Calculated properties

LAK on r2SCAN geometries run on Mg-substituted GaSb (F-43m, 1.56% Mg occupancy on the Ga site, 2.7×10²⁰ cm⁻³), regular array of uncharged dopant atoms, r2SCAN+rVV10-optimized cell of the undoped host, spin-orbit effects omitted (remark: the same calculation in HSE06 missed its lab check) finished: theoretical dopant-induced band-gap change ΔEg between host-derived band edges = -0.003 eV
HSE06 on r2SCAN geometries run on N-substituted InP (F-43m, 3.12% N occupancy on the P site, 6.1×10²⁰ cm⁻³), regular array of uncharged dopant atoms, r2SCAN+rVV10-optimized cell of the undoped host, spin-orbit effects omitted (remark: this method missed its lab check) finished: theoretical dopant-induced band-gap change ΔEg between host-derived band edges = -0.355 eV
HSE06 on r2SCAN geometries run on Ge (Fd-3m) with Ti on 3.12% of the Ge sites (1.4×10²¹ cm⁻³), periodic array of neutral dopants, at the undoped r2SCAN lattice, no spin-orbit coupling, conduction band edge taken at L (remark: this method missed its lab check; other states lie between the host-like edges; the band edge that is followed isn't the host's outermost in this method) finished: theoretical dopant-induced band-gap change ΔEg between host-derived band edges = 0.397 eV
LAK on r2SCAN geometries run on bulk AlN (P63mc) in which sulfur occupies 2.78% of the nitrogen positions (impurity density 1.3×10²¹ cm⁻³), neutral-dopant supercell, cell held at the pristine r2SCAN lattice, mirror-only site symmetry, spin-orbit coupling omitted (remark: not checked against measurements; other states lie between the host-like edges) finished: theoretical dopant-induced band-gap change ΔEg between host-derived band edges = 0.062 eV
TASK on r2SCAN geometries run on Cu-substituted CdTe (F-43m, 6.25% Cu occupancy on the Cd site, 9.0×10²⁰ cm⁻³), regular array of uncharged dopant atoms, r2SCAN+rVV10-optimized cell of the undoped host, spin-orbit effects omitted (remark: the same calculation in HSE06 missed its lab check) finished: theoretical dopant-induced band-gap change ΔEg between host-derived band edges = -0.177 eV
r2SCAN meta-GGA run on Si-substituted BP (F-43m, 1.56% Si occupancy on the B site, 6.7×10²⁰ cm⁻³), neutral dopants in a periodic supercell, undoped r2SCAN lattice parameters, without SOC (remark: the same calculation in HSE06 missed its lab check) finished: theoretical dopant-induced band-gap change ΔEg between host-derived band edges = -0.046 eV
LAK on r2SCAN geometries run on CdTe (F-43m) with N on 1.56% of the Te sites (2.3×10²⁰ cm⁻³), periodic array of neutral dopants, at the undoped r2SCAN+rVV10 lattice, no spin-orbit coupling (remark: the same calculation in HSE06 missed its lab check) finished: theoretical dopant-induced band-gap change ΔEg between host-derived band edges = -0.136 eV
HSE06 on r2SCAN geometries run on c-BN:C (F-43m) with C_B on 1.56% of B sites, 1.3×10²¹ cm⁻³, neutral dopant in a 3m configuration, repeated periodically, cell clamped at the dopant-free r2SCAN lattice, SO coupling ignored (remark: not checked against measurements; other states lie between the host-like edges) finished: theoretical dopant-induced band-gap change ΔEg between host-derived band edges = -0.050 eV, theoretical energy gap between the highest occupied and lowest unoccupied bands of the doped cell on the k-point mesh = 1.778 eV
TASK on r2SCAN geometries run on F-43m phase of BP with Si-for-B substitution at 3.12% of the B positions (doping level 1.3×10²¹ cm⁻³), neutral dopants in a periodic supercell, undoped r2SCAN lattice parameters, without SOC (remark: the same calculation in HSE06 missed its lab check) finished: theoretical dopant-induced band-gap change ΔEg between host-derived band edges = -0.076 eV
LAK on r2SCAN geometries run on cubic SrTiO3 (Pm-3m) with Zr on 6.25% of the Ti sites (1.0×10²¹ cm⁻³), periodic array of neutral dopants, at the undoped r2SCAN lattice, no spin-orbit coupling (remark: the same calculation in HSE06 missed its lab check; forms that distort the whole host were lower) finished: theoretical dopant-induced band-gap change ΔEg between host-derived band edges = 0.067 eV
TASK on r2SCAN+rVV10 geometries run on 2H-WS2:Mo (P63/mmc, [Mo] = 7.7×10²⁰ cm⁻³, 4.17% of W sites), bulk layered material, ordered neutral dopants, lattice constants fixed at pristine r2SCAN+rVV10 values, SOC neglected (remark: the same calculation in HSE06 missed its lab check; other states lie between the host-like edges) finished: theoretical dopant-induced band-gap change ΔEg between host-derived band edges = 0.000 eV
LAK on r2SCAN geometries run on ZnO (P63mc) with I on 1.39% of the O sites (5.9×10²⁰ cm⁻³), periodic array of neutral dopants, at the undoped r2SCAN lattice, no spin-orbit coupling (remark: the same calculation in HSE06 missed its lab check) finished: theoretical dopant-induced band-gap change ΔEg between host-derived band edges = 0.022 eV
LAK on r2SCAN geometries run on rutile GeO2 (P42/mnm) with W on 6.25% of the Ge sites (2.2×10²¹ cm⁻³), periodic array of neutral dopants, at the undoped r2SCAN lattice, site symmetry mmm, no spin-orbit coupling (remark: the same calculation in HSE06 missed its lab check; another form is close in energy, and other methods may prefer it; other states lie between the host-like edges) finished: theoretical dopant-induced band-gap change ΔEg between host-derived band edges = 0.293 eV
LAK on r2SCAN geometries run on germanium (space group Fd-3m) with a substitutional zinc concentration of 1.4×10²¹ atoms/cm³ (3.12 at.%), neutral dopants on a regular lattice, r2SCAN cell of the dopant-free crystal, SOC off, L valley used for the CBM (remark: the same calculation in HSE06 missed its lab check) finished: theoretical dopant-induced band-gap change ΔEg between host-derived band edges = -0.183 eV
r2SCAN meta-GGA run on Zn2SnO4 (P4122) with Zr on 6.25% of the Zn sites (1.5×10²¹ cm⁻³), periodic array of neutral dopants, site beside 6 O, at the undoped r2SCAN lattice, site symmetry 2, no spin-orbit coupling (remark: the same calculation in HSE06 missed its lab check; another form is close in energy, and other methods may prefer it) finished: theoretical dopant-induced band-gap change ΔEg between host-derived band edges = 0.023 eV
r2SCAN meta-GGA run on SiC (polytype 4H, P63mc) with 7.6×10²⁰ cm⁻³ of Te impurities at 1.56% occupancy of the C sublattice, neutral dopants in a periodic supercell, hexagonal site with 4 Si neighbours, lattice fixed at the undoped host's r2SCAN values, site symmetry m, without spin-orbit coupling (remark: not checked against measurements; another form is close in energy, and other methods may prefer it; other states lie between the host-like edges) finished: theoretical dopant-induced band-gap change ΔEg between host-derived band edges = -0.168 eV